{"formula": "SrFeRuAs2", "sg": "I-4m2", "xc": "r2SCAN with spin–orbit coupling", "MAE per unit volume [MJ/m³]": 0.40, "anisotropy energy E_ani [meV per magnetic atom]": 0.25}
{"formula": "Fe₆CoPt", "sg": "#166", "xc": "r2SCAN with spin–orbit coupling", "MAE per unit volume [MJ/m³]": -1.83, "anisotropy energy E_ani [meV per magnetic atom]": -0.16}
{"formula": "Y₂TiVO₆", "sg": "#14", "xc": "r2SCAN with spin–orbit coupling", "MAE per unit volume [MJ/m³]": 0.018, "anisotropy energy E_ani [meV per magnetic atom]": 0.013}
{"formula": "Co₂Pt", "sg": "#141", "xc": "r2SCAN with spin–orbit coupling", "MAE per unit volume [MJ/m³]": -6.50, "anisotropy energy E_ani [meV per magnetic atom]": -0.76}
{"formula": "YFe₂In", "sg": "#51", "xc": "r2SCAN with spin–orbit coupling", "MAE per unit volume [MJ/m³]": 0.88, "anisotropy energy E_ani [meV per magnetic atom]": 0.21, "magnetic anisotropy field HK [T]": 3.2, "κ (magnetic hardness)": 1.50, "theoretical (BH)_max [kJ/m³]": 98}
{"formula": "LiGdS₂", "sg": "#166", "xc": "r2SCAN with spin–orbit coupling", "MAE per unit volume [MJ/m³]": 0.012, "anisotropy energy E_ani [meV per magnetic atom]": 0.0061}
{"formula": "CoZr₃S₆", "sg": "#148", "xc": "r2SCAN with spin–orbit coupling", "MAE per unit volume [MJ/m³]": 0.14, "anisotropy energy E_ani [meV per magnetic atom]": 0.17}
{"formula": "Co₂PdPt₈", "sg": "#12", "xc": "r2SCAN with spin–orbit coupling", "MAE per unit volume [MJ/m³]": 4.71, "anisotropy energy E_ani [meV per magnetic atom]": 2.4, "magnetic anisotropy field HK [T]": 25, "κ (magnetic hardness)": 5.22, "theoretical (BH)_max [kJ/m³]": 43}
{"formula": "VFe2Al5", "sg": "I4/mmm", "xc": "r2SCAN with spin–orbit coupling", "MAE per unit volume [MJ/m³]": -0.44, "anisotropy energy E_ani [meV per magnetic atom]": -0.15}
{"formula": "Ni₂CrS₄", "sg": "#74", "xc": "r2SCAN with spin–orbit coupling", "MAE per unit volume [MJ/m³]": 0.080, "anisotropy energy E_ani [meV per magnetic atom]": 0.018, "magnetic anisotropy field HK [T]": 0.91, "κ (magnetic hardness)": 1.44, "theoretical (BH)_max [kJ/m³]": 10}
{"formula": "Nb₄FeBi₂", "sg": "#140", "xc": "r2SCAN with spin–orbit coupling", "MAE per unit volume [MJ/m³]": 0.27, "anisotropy energy E_ani [meV per magnetic atom]": 0.24}
{"formula": "Fe2Co5Ir", "sg": "I4/mmm", "xc": "r2SCAN with spin–orbit coupling", "MAE per unit volume [MJ/m³]": 3.31, "anisotropy energy E_ani [meV per magnetic atom]": 0.28, "magnetic anisotropy field HK [T]": 4.1, "κ (magnetic hardness)": 1.00, "theoretical (BH)_max [kJ/m³]": 818}